With r²SCAN ΔSCF on r²SCAN+rVV10 geometries, we obtain for a P atom (bonded to 3 Cl, and to Ru of the surface) of intact adsorbed PCl3 on Ru(0001)-(1×1)-H with H in all fcc hollows (coverage 0.99 × 10¹⁴ cm⁻²) (remark: its lab check passed, but had no case like this) a P 2p3/2 core-level binding energy relative to EF (calibrated against one experimental peak) of 132.43 eV. Calculations on loss of CO from adsorbed Ru(CO)₅, giving Ru(CO)₄* and CO*, on Al-terminated RuAl(100) already carrying 5.0 C₂H₅ per nm² (1.61 nm² surface supercell) with optB88-vdW//rev-vdW-DF2 (remark: the same calculation in rev-vdW-DF2 missed its lab check on clean surfaces' barriers) yield an activation barrier relative to the adsorbed reactant of 1.22 eV, a transition-state energy referenced to the vapor-phase reactant of 0.47 eV and a ΔETS relative to the clean surface (gas-phase reference for both) of 2.49 eV. Calculations on the band of the Hf-O stretch of OH bonded to Hf (one mode per cell) at the reacting site before the step O-H* + MoOCl4 → O-MoOCl3* + HCl on OH-covered monoclinic HfO₂(-111) (2.3 terminal OH nm⁻², 2.3 bridging OH nm⁻²) (1.3 nm² supercell) with rev-vdW-DF2 (remark: such values missed their lab check in r2SCAN+rVV10; other bonds also changed, which the equation doesn't show; less sure, as it couples to atoms that were held) yield a ν̃_harm of 517 cm⁻¹. Calculations on NbAl₃ (niobium trialuminide) (space group I4/mmm, no. 139) (D0₂₂, compression along [100] with every stress except the axial one relaxed) with RPBE (remark: not checked against measurements; in r2SCAN an instability sets in before the peak) yield a theoretical compressive strength at the first true-stress peak of 20.8 GPa and an engineering compression strain ε_peak corresponding to the peak stress of 12 %. With ωB97M-V with measured sublimation enthalpies and rev-vdW-DF2's formation energy of the solid, we obtain for the reaction Co(iPr-amd)2(g) + Si2H6(g) → CoSi2(s) + 2 HiPr-amd(g) + 2 H2(g) (HiPr-amd: N,N'-diisopropylacetamidine, iPr-amd: N,N'-diisopropylacetamidinate) (remark: this method missed its lab check) a heat of reaction at 298 K (ΔH) of -3.14 eV. Calculations on the band of the antisymmetric C-H stretch of CH3 bonded to C (2 modes per cell) at the reacting site after the step N-H* + Ru(EtCp)(dmpd) → N-Ru(EtCp)* + Hdmpd (dmpd = 2,4-dimethylpentadienyl) on (0001)-oriented β-Si₃N₄ with 6.0 NH₂ and 6.0 NH surface species per nm² (1.5 nm² supercell) with r²SCAN+rVV10 (remark: not checked against measurements; the product may have lower forms) yield an infrared band strength per cell for out-of-plane polarisation of 7.9 km/mol. With RPBE//rev-vdW-DF2, we obtain for the reaction Rh(EtCp)(cod)* → Rh(cyclo[C(CHCH3)CHCHCHCH])(cod)* + H* on Rh(211) precovered with 7.3 CO per nm² (1.78 nm² cell, cod: 1,5-cyclooctadiene) (remark: the barrier may be too high, as the path starts above the reactants' lowest state; the reactant is unbound in this method, so this means little) an activation barrier relative to the adsorbed reactant of 2.27 eV. With DD-PBE0 on HSE06 geometries, we obtain for C on O's site next to Hf on Zr's site in monoclinic ZrO2 (space group P21/c) (charge +1, spin 1/2, on the O site with 3 Zr at a mean 2.09 Å, about C1 symmetry, nucleus: Zr with 7 O at 2.04 to 2.29 Å, 3.15 Å from the atom with the most spin) (remark: the isotropic part is numerically unsure by about 3 MHz; the isotropic part lacks core polarization) an isotropic ⁹¹Zr HFCC of -16.7 MHz. Calculations on polar Pca2₁ HfO₂ containing Cr on 12.5% of cation sites together with compensating O-site vacancies on 3.12% of O sites (zero external stress, single Hf₂₈Cr₄O₆₂ SQS cell, concerted ferroelectric switching by O migration across the cation layers via Pbcm) with r²SCAN (remark: not checked against measurements; includes an atom's hop to another site) yield a switching barrier Eb of 172.8 meV per formula unit, a reaction energy of polarization switching, E_final − E_initial, without dopant rearrangement of 21.7 meV per formula unit and a ferroelectric polarization Ps along c, half of the total reversal 2P_s of 75.7 μC/cm². With PBE0-D3(BJ) on r²SCAN+rVV10 geometries, we obtain for the reaction Si-O + HCl → Si-Cl + H-O of one molecule with one Si-O bond in amorphous MgSiO3 (at one 1.6 Å bond picked as typical, with the attacked Si bonded to 4 O, and the leaving O to 1 Si and 2 Mg at angles of 103° and 137° to the bond) (remark: a learned potential made the glass; the molecule splits at another bond first) a computed Γ-point band gap of the product supercell of 6.47 eV. With spin-polarized r²SCAN+rVV10 on geometries relaxed without spin, we obtain for a shorted capacitor of polar (Pca21) Hf0.5Zr0.5O2 (001) between W(110) electrodes (8 cation planes thick, ordered alloy, bcc W strained to fit the film, abrupt single-domain model, polarization counted from cubic fluorite, with Mo in place of all the outermost cations and 1 O added for each outermost cation at its top interface, at the top electrode) (remark: the same calculation in r2SCAN+rVV10 missed its lab check; sensitive to spin; includes any change in the interface's bonding) a change in electron Schottky barrier height on polarization reversal (P away from minus toward the electrode) of 0.28 eV. With r²SCAN, we obtain for an In atom (bonded to 5 O; 3.78 Å from the defect) at an O vacancy (charge 0; the missing O was bonded to 1 In and 2 Ga; nearest metals Ga at 1.5 Å, Ga at 1.7 Å, In at 2.7 Å, Ga at 3.3 Å and Zn at 3.6 Å) in amorphous In-Ga-Zn oxide (In:Ga:Zn = 3:2:1) (remark: not checked against measurements; a learned potential made the glass; with the core hole its sign may differ) an initial-state ΔBE(In 1s) vs. the In mean in the defect-free film of 0.42 eV and an initial-state In 1s core-level binding energy shift relative to the same atom in the defect-free structure of -0.17 eV.